Task: estimate the r²SCAN+rVV10 result for the rubidium uranium iodide RbUI<sub>6</sub> (No. 148).
Answer: net moment 0.0 μB/atom

Q: What does r²SCAN+U give for the barium iron uranium oxide Ba<sub>2</sub>FeUO<sub>6</sub> (No. 225)?
A: The net moment is 0.6 μB/atom.